We ran SG4 on trigonal Cu6HfZr2As6 in P-31m (remark: doubtful: it includes the strain energy of another functional's geometry) and found that its E_mix (ref. Cu2HfAs2 and Cu2ZrAs2, both P-3m1) is 0.165 meV per atom.